Crystal  Space group  Method  Remark  Elastic tensor component C11 [GPa]  Elastic tensor component C12 [GPa]  Elastic tensor component C13 [GPa]  Elastic tensor component C33 [GPa]  Elastic tensor component C44 [GPa]
trigonal platinum tin oxide PtSnO  No. 156  LDA  doubtful: the cell is unstable against strain in DFT  153.6  133.1  81.35  123.4  -61.12
rhombohedral Cd4BeS4Se  No. 160  PET-OMat-S (machine-learned potential)  -  57.15  56.11  39.55  108.4  15.50
tetragonal KCuInGaTe4  No. 82  PET-OMAD-S (machine-learned potential)  -  50.52  36.00  29.33  26.28  -11.60
tetragonal zinc tin telluride Zn3SnTe4  No. 121  GGA-PBEsol  doubtful: the cell is unstable against strain in DFT  51.97  37.07  36.69  50.23  -32.05
tetragonal Mg-Sc-Al compound Mg2ScAl  No. 123  PET-OMAD-S (machine-learned potential)  -  65.22  65.31  27.16  89.41  48.31
tetragonal gold tantalum fluoride AuTaF6  No. 132  GGA-PBEsol  doubtful: the cell is unstable against strain in DFT  49.60  39.45  31.93  48.71  -7.82
tetragonal strontium zinc oxide Sr3ZnO4  No. 121  GGA-PBEsol  doubtful: the cell is unstable against strain in DFT  202.8  75.06  51.36  54.63  11.16
NaLaHfO4  P4/nmm  MACE-MPA-0 (machine-learned potential)  doubtful: the cell is unstable against strain in DFT  159.2  27.69  88.04  142.3  -111.1
tetragonal copper palladium phosphide CuPdP  No. 129  GGA-PBEsol  doubtful: the cell is unstable against strain in DFT  192.4  152.6  145.8  262.2  -127.0
CoAl3  P4/mmm  PET-OMat-S (machine-learned potential)  -  221.5  83.71  27.17  156.8  -19.67
rhombohedral cadmium hafnium nitride CdHfN2  No. 166  PET-OMat-S (machine-learned potential)  doubtful: the cell is unstable against strain in DFT  248.7  71.78  77.90  410.3  -10.56